## Ra2ZnSeO6 (space group #225), in the Ra2ZnTeO6 lattice
PET-MAD-S 1.6 (machine-learned potential) results
remark: without LO-TO splitting
top zone-centre optical mode: 485 cm⁻¹